First-principles data

Compound & Symmetry & Case & Method & Remark & Result \\
\hline
SnSi2 & I4/mmm & - & DFT (r2SCAN) & - & D(E) averaged from about 0.4 eV below to about 0.4 eV above EF 0.410 states/eV per atom \\
FeCu (110) & P4/mmm, tetragonal & 7.0 Å thin film & DFT (PBEsol) & - & D(E) averaged from about 0.2 eV below to about 0.2 eV above EF 0.860 states/eV per atom; spin polarization P close to the Fermi level -60.17 %; max. atomic spin moment ms 2.822 Bohr magnetons \\
Ni6MnSe8 & Fm-3m, cubic & - & DFT (PBE) & - & D(E) averaged from about 0.4 eV below to about 0.4 eV above EF 0.772 states/eV per atom; spin polarization P close to the Fermi level 1.83 %; max. atomic spin moment ms 2.792 Bohr magnetons \\
2H-SnS2 & - & nanosheet, 1 monolayer & DFT-LDA & - & electron band mass 0.37 mₑ \\
Ge2BiSbTe5 (010) & Cm, monoclinic & 6.2 Å thin film & hybrid DFT (HSE06) & doubtful: differences from other cells or methods may come from unequal k-meshes, smearings or other settings & IP 4.9 eV \\
Al4PAs2Sb & Pmm2, orthorhombic & Se incorporated on the P sublattice, 1-in-4 replacement & DFT (PBE) & doubtful & net spin magnetic moment per cell 0.328 Bohr magnetons; max. atomic spin moment ms 0.048 Bohr magnetons \\
InGaNAs (11-20) & R3m, rhombohedral & 3.6 Å thin film & DFT (PBEsol) & - & CBM depth below vacuum 3.6 eV \\
BiOBr & - & Zn incorporated on the Bi sublattice in a sheet, 1-in-8 replacement & DFT (PBEsol) & doubtful: the moment doesn't fit the electron count, so bands are partly filled on this k-mesh & computed widest DOS gap near the Fermi level EF 2.558 eV; computed E_gap (HOMO-LUMO) 0.000 eV \\
SnSi5C3Ge3 & Cm, monoclinic & - & PBE+D3 & doubtful: it includes the strain energy of another functional's geometry & ΔHf 0.3 eV/atom \\
ScAlN2 & P3m1 & - & hybrid DFT (HSE06) & - & computed bandgap energy 4.4 eV \\
MoSi2 & Fmmm & Mn substituting for Mo, under +0.75% of biaxial strain in the (110) plane, 1 in 9 & DFT (PBE) & - & unit-cell parameter a 4.510 Å; b 4.582 Å; lattice constant c 7.928 Å; ⟨dNN⟩ (dopant site, 10-fold coordination) 2.602 Å; relative variation of the volume per atom -0.568 % \\
Zn2SiO4-II & - & Ga incorporated on the Si sublattice, 1-in-4 replacement & DFT-LDA & - & substitution energy E_sub 5.4 eV \\